Computed values

## Al2Te2S (space group P1, triclinic)
r2SCAN+D3(BJ) results
remark: doubtful: it includes the strain energy of another functional's geometry
formation energy: -0.74 eV/atom

## ZnCdCa2Se2S2 (space group C2, monoclinic)
GGA-PBEsol results
formation energy: -1.19 eV/atom

## Si2TeS3 (space group C2)
PET-OMAD-S (machine-learned potential) results
formation energy: -0.47 eV/atom

## NiScAs (space group F-43m, cubic)
r²SCAN results
formation energy: -1.10 eV/atom

## CuTa2Zr2 (space group I4/mmm, tetragonal)
HSE06 results
remark: doubtful: it includes the strain energy of another functional's geometry
formation energy: 0.01 eV/atom

## In4AlAsBi4 (space group R3m)
MS2 results
remark: doubtful: it includes the strain energy of another functional's geometry
formation energy: 0.05 eV/atom

## CoPdAu2In (space group P3m1)
AM05 results
remark: not the ground state; doubtful: it includes the strain energy of another functional's geometry
formation energy: 0.09 eV/atom

## YCuAl5 (space group P4/mmm)
MACE-MPA-0 (machine-learned potential) results
formation energy: -0.29 eV/atom

## BeLiAs (space group P63mc, hexagonal)
r²SCAN results
formation energy: -0.57 eV/atom

## Zn4CdMgSe4STe (space group P1, triclinic)
SCAN results
remark: doubtful: it includes the strain energy of another functional's geometry
formation energy: -0.83 eV/atom

## Ga3InP3As (space group R3m, rhombohedral)
GGA-PBEsol results
formation energy: -0.30 eV/atom

## Ga2RbKTe4 (space group I422, tetragonal)
SCAN+rVV10 results
formation energy: -0.76 eV/atom

## CaTi2Ir2 (space group I4/mmm)
rMS-RPBEl results
formation energy: -0.65 eV/atom

## Se2PtS6 (space group C2/m, monoclinic)
PET-OMat-S+D3(BJ) (machine-learned potential) results
formation energy: -0.05 eV/atom

## Ti4MoS5Se5 (space group P3m1)
r2SCAN+rVV10 results
formation energy: -1.28 eV/atom

## AuPdZr4 (space group P4/mmm, tetragonal)
PET-OMat-S (machine-learned potential) results
formation energy: -0.46 eV/atom

## PdK2O2 (space group Cmc21, orthorhombic)
GGA-PBEsol results
formation energy: -1.07 eV/atom

## InSn3C3N (space group Pm)
SevenNet-0 (machine-learned potential) results
formation energy: 0.60 eV/atom

## Hf5Sc3In (space group Fmm2)
LDA results
remark: doubtful: it includes the strain energy of another functional's geometry
formation energy: -0.02 eV/atom

## Ga3Ca3Ge2SbO14 (space group P321, trigonal)
GGA-PBEsol results
formation energy: -2.21 eV/atom

## SnNi4Lu (space group F-43m, cubic)
HSE06 results
formation energy: -0.34 eV/atom

## Ge2AsP (space group I41md, tetragonal)
r²SCAN results
formation energy: 0.09 eV/atom

## Zr6MnFe2Rh3 (space group Cmmm)
MACE-MPA-0 (machine-learned potential) results
formation energy: -0.50 eV/atom

## Sn3S2Se4 (space group P-3m1)
LDA results
remark: doubtful: it includes the strain energy of another functional's geometry
formation energy: -0.37 eV/atom

## SnHg2GeSb4 (space group I-4, tetragonal)
r²SCAN results
formation energy: 0.04 eV/atom

## Mo4Nb3 (space group R-3m, rhombohedral)
HSE06 results
remark: doubtful: it includes the strain energy of another functional's geometry
formation energy: -0.15 eV/atom

## AlGaInBSb4 (space group I-4, tetragonal)
r²SCAN results
formation energy: -0.01 eV/atom

## InAuTi (space group F-43m, cubic)
HSE06 results
remark: doubtful: it includes the strain energy of another functional's geometry
formation energy: -0.29 eV/atom

## Si3Ge2Sn (space group I-4m2)
LDA results
remark: doubtful: it includes the strain energy of another functional's geometry
formation energy: 0.07 eV/atom

## indium orthotantalate (InTaO4) (space group F-43m, cubic)
r2SCAN+D3(BJ)-ATM results
formation energy: -2.31 eV/atom

## SnCuRhMg (space group F-43m, cubic)
GGA-PBEsol results
formation energy: -0.33 eV/atom

## VAl3Fe6Si2 (space group Cmmm, orthorhombic)
LDA results
remark: doubtful: it includes the strain energy of another functional's geometry
formation energy: -0.62 eV/atom